{"compound": "AgSb₂Te₄", "space_group": "R3̄m", "system": "free-standing 2D crystal, 2 layers", "method": "optB88-vdW", "theoretical band gap Eg [eV]": 0.00}
{"compound": "SrGeP₂O₈", "space_group": "C2/m", "method": "DD-RSH-CAM", "theoretical max. energy gap near EF [eV]": 9.156, "theoretical E_gap (HOMO-LUMO) [eV]": 9.156}
{"compound": "Ta₂AgCuAl₂", "space_group": "Pm", "system": "Nb_Ta center (next to 2 Ag, 7 Al, 3 Cu and 4 Ta), 1 in 12", "method": "DFT (PBEsol)", "substitutional energy [eV]": -0.17}
{"compound": "(0001)-oriented Ag₆Al surface", "space_group": "R3̄", "system": "9.3 Å film", "method": "DFT-LDA", "electronic density of states near the Fermi level (within about 0.2 eV) [states/eV per atom]": 0.308}
{"compound": "LaCoC₂", "space_group": "Amm2", "method": "SevenNet-l3i5 (machine-learned potential)", "cell volume per atom [Å³/atom]": 13.7}
{"compound": "(100)-oriented MnCo₅Zn₂ surface", "space_group": "I4/mmm", "system": "6.0 Å film", "method": "DFT (PBEsol)", "magnetic moment [μB per atom]": 1.25}
{"compound": "CoMoAs₂", "space_group": "P6₃/mmc", "method": "DFT (PBEsol)", "incompressibility [GPa]": 195}
{"compound": "PbCd₂ZnSe₄", "space_group": "Cm", "system": "Cu_Zn center, 1 in 4", "method": "HSE06 hybrid DFT", "remark": "doubtful: the k-mesh, or the interpolation on it, may be too coarse", "theoretical max. energy gap near EF [eV]": 0.698}